Calculated properties

rev-vdW-DF2 run on indium monotelluride-I (101) surface, 11.0 Å film (remark: doubtful: it includes the strain energy of another functional's geometry) finished: surface energy = 0.46 J/m²
DFT (r2SCAN) run on ordered CdSe0.5Te0.5 (100) surface in Pmn2_1, 8.9 Å film finished: surface energy = 0.25 J/m²
MACE-MPA-0 (machine-learned potential) run on B20 CoGe in P213, (001) surface, 7.0 Å film finished: surface energy = 1.28 J/m²
DFT (PBEsol) run on Ta3CN2 (010) surface in Ama2, 13.6 Å film (remark: doubtful: it includes the strain energy of another functional's geometry) finished: surface energy = 3.84 J/m²
PET-OMAD-S (machine-learned potential) run on TiTa2N3 (001) surface in I4/mmm, 13.0 Å film finished: surface energy = 0.95 J/m²
DFT-LDA run on HgCd2S2Se (11-20) surface in P3m1, 6.4 Å film (remark: doubtful: it includes the strain energy of another functional's geometry) finished: surface energy = 0.44 J/m²
DFT (PBEsol) run on galena (lead sulfide) in Fm-3m, (001) surface, 8.8 Å film finished: surface energy = 0.31 J/m²
DFT (PBEsol) run on TiVGeSi3 (100) surface in C2, 8.2 Å film finished: surface energy = 2.01 J/m²
DFT (PBE) run on gamma-aluminum hydride (010) surface, 3.7 Å film (remark: doubtful: it includes the strain energy of another functional's geometry) finished: surface energy = 0.44 J/m²
PET-OMat-S (machine-learned potential) run on TiCd (100) surface in P4/nmm, 5.7 Å film finished: surface energy = 1.16 J/m²
EAM (force field) run on Ta in Im-3m, (001) surface, 4.9 Å film finished: surface energy = 2.29 J/m² [experiment: Ta (bcc, Im-3m): mean surface energy = 2.8 J/m²]
DFT (r2SCAN) run on SnS in Pnma, (010) surface, 4.0 Å film (remark: doubtful: it includes the strain energy of another functional's geometry) finished: surface energy = 0.26 J/m²
LAK run on B20 CoSi in P213, (001) surface, 11.0 Å film (remark: doubtful: it includes the strain energy of another functional's geometry) finished: surface energy = 1.92 J/m²
DFT (PBEsol) run on alpha-tungsten disilicide (101) surface, 5.9 Å film finished: surface energy = 2.50 J/m²
SevenNet-l3i5 (machine-learned potential) run on Li2NbBiO6 (11-20) surface in R-3, 10.5 Å film finished: surface energy = 0.80 J/m²
DFT (r2SCAN) run on InBNP (11-20) surface in P3m1, 5.1 Å film finished: surface energy = 0.85 J/m²
DFT (r2SCAN) run on ScInGaN3 (11-20) surface in P3m1, 4.8 Å film (remark: doubtful: it includes the strain energy of another functional's geometry) finished: surface energy = 2.34 J/m²
AM05 run on marcasite-type osmium diphosphide (010) surface, 8.8 Å film (remark: doubtful: it includes the strain energy of another functional's geometry) finished: surface energy = 2.18 J/m²
BLYP+D3(BJ) run on GaAl2P3 (100) surface in Imm2, 7.7 Å film (remark: doubtful: it includes the strain energy of another functional's geometry) finished: surface energy = 1.29 J/m²
DFT (PBEsol) run on Bi2O2Te (bismuth oxytelluride) in I4/mmm, (101) surface, 7.7 Å film (remark: doubtful: it includes the strain energy of another functional's geometry) finished: surface energy = 0.50 J/m²
EAM (force field) run on alpha-tungsten (110) surface, 6.8 Å film finished: surface energy = 2.31 J/m² [experiment: W (Im-3m): mean surface energy = 3 J/m²]
PET-OMat-S (machine-learned potential) run on NbW2SiGe5 (010) surface in Cm, 9.3 Å film finished: surface energy = 1.55 J/m²
DFT (PBEsol) run on WMo2 in I4/mmm, (110) surface, 6.6 Å film finished: surface energy = 3.37 J/m²
PET-OMat-S (machine-learned potential) run on PtZnAl4 (100) surface in I422, 12.3 Å film finished: surface energy = 0.92 J/m²
DFT (PBE) run on MnP-type NiSi in Pnma, (100) surface, 10.3 Å film finished: surface energy = 2.08 J/m²
MACE-MPA-0 (machine-learned potential) run on VGeO4 (100) surface in Cmmm, 6.3 Å film finished: surface energy = 0.57 J/m²
DFT (PBE) run on NiSe in R3m, (11-20) surface, 9.8 Å film (remark: doubtful: it includes the strain energy of another functional's geometry) finished: surface energy = 0.46 J/m²
PET-MAD-S 1.6+D3(BJ) (machine-learned potential) run on Ga2AlP2Sb (11-20) surface in P3m1, 8.1 Å film finished: surface energy = 0.76 J/m²
revPBE run on β-Sn-type indium antimonide (100) surface, 11.9 Å film (remark: doubtful: it includes the strain energy of another functional's geometry) finished: surface energy = 0.21 J/m²
DFT (PBEsol) run on rutile VO2 in P42/mnm, (100) surface, 11.3 Å film finished: surface energy = 0.69 J/m²
DFT (PBE) run on Ga2Al2P3As (11-20) surface in R3m, 7.9 Å film finished: surface energy = 0.74 J/m²
DFT (PBEsol) run on RuFe2Ni in P4/mmm, (110) surface, 6.3 Å film (remark: doubtful: the reference from which the result counts may be unsound) finished: surface energy = 2.50 J/m²